{"formula": "gas-phase reaction SnMe3(OMe) → SnMe3 + OMe", "xc": "a collision-limit estimate on CCSD(T)//PBE0-D3(BJ)", "remark": "not checked against measurements", "log10 of the upper limit to the high-pressure-limit rate constant (s⁻¹) at 200 °C": -20.3, "log10 of the upper limit to the high-pressure-limit rate constant (s⁻¹) at 300 °C": -13.5, "log10 of the upper limit to the high-pressure-limit rate constant (s⁻¹) at 400 °C": -8.8}
{"formula": "gas-phase reaction W(CO)5(thf) → W(CO)5 + THF", "case": "thf: tetrahydrofuran", "xc": "a collision-limit estimate on r²SCAN-D4//PBE0-D3(BJ)", "remark": "not checked against measurements", "log10 of the upper limit to the high-pressure-limit rate constant (s⁻¹) at 200 °C": 5.2, "log10 of the upper limit to the high-pressure-limit rate constant (s⁻¹) at 300 °C": 7.5, "log10 of the upper limit to the high-pressure-limit rate constant (s⁻¹) at 400 °C": 9.2}
{"formula": "the gas-phase reaction ZrMe3 → ZrMe2 + Me", "xc": "a collision-limit estimate on ωB97M(2)//PBE0-D3(BJ)", "remark": "not checked against measurements; a ground state's spin is unsure", "log10 of the upper limit to the high-pressure-limit rate constant (s⁻¹) at 200 °C": -18.0, "log10 of the upper limit to the high-pressure-limit rate constant (s⁻¹) at 300 °C": -11.9, "log10 of the upper limit to the high-pressure-limit rate constant (s⁻¹) at 400 °C": -7.6}
{"formula": "gas-phase reaction Ni(C2Me2)(CO)3 → Ni(CO)3 + butyne", "case": "C2Me2: 2-butyne, butyne: 2-butyne", "xc": "a collision-limit estimate on ωB97M(2)//PBE0-D3(BJ)", "remark": "not checked against measurements", "log10 of the upper limit to the high-pressure-limit rate constant (s⁻¹) at 200 °C": 6.4, "log10 of the upper limit to the high-pressure-limit rate constant (s⁻¹) at 300 °C": 8.4, "log10 of the upper limit to the high-pressure-limit rate constant (s⁻¹) at 400 °C": 9.7}
{"formula": "the gas-phase reaction ZnEtCl → ZnEt + Cl", "xc": "a collision-limit estimate on ωB97M(2)//PBE0-D3(BJ)", "remark": "not checked against measurements", "log10 of the upper limit to the high-pressure-limit rate constant (s⁻¹) at 200 °C": -33.1, "log10 of the upper limit to the high-pressure-limit rate constant (s⁻¹) at 300 °C": -24.4, "log10 of the upper limit to the high-pressure-limit rate constant (s⁻¹) at 400 °C": -18.2}
{"formula": "the gas-phase reaction TaCl4(OMe) → TaCl4 + OMe", "xc": "a collision-limit estimate on ωB97M(2)//PBE0-D3(BJ)", "remark": "not checked against measurements", "log10 of the upper limit to the high-pressure-limit rate constant (s⁻¹) at 200 °C": -24.9, "log10 of the upper limit to the high-pressure-limit rate constant (s⁻¹) at 300 °C": -17.3, "log10 of the upper limit to the high-pressure-limit rate constant (s⁻¹) at 400 °C": -11.9}
{"formula": "gas-phase reaction BMe → B + Me", "xc": "a collision-limit estimate on ωB97M(2)//PBE0-D3(BJ)", "remark": "not checked against measurements", "log10 of the upper limit to the high-pressure-limit rate constant (s⁻¹) at 200 °C": -26.5, "log10 of the upper limit to the high-pressure-limit rate constant (s⁻¹) at 300 °C": -19.0, "log10 of the upper limit to the high-pressure-limit rate constant (s⁻¹) at 400 °C": -13.7}
{"formula": "gas-phase reaction W(NtBu)2(NH2)2 → W(NtBu)2(NH2) + NH2", "xc": "a collision-limit estimate on r²SCAN-D4//PBE0-D3(BJ)", "remark": "not checked against measurements", "log10 of the upper limit to the high-pressure-limit rate constant (s⁻¹) at 200 °C": -24.0, "log10 of the upper limit to the high-pressure-limit rate constant (s⁻¹) at 300 °C": -16.6, "log10 of the upper limit to the high-pressure-limit rate constant (s⁻¹) at 400 °C": -11.4}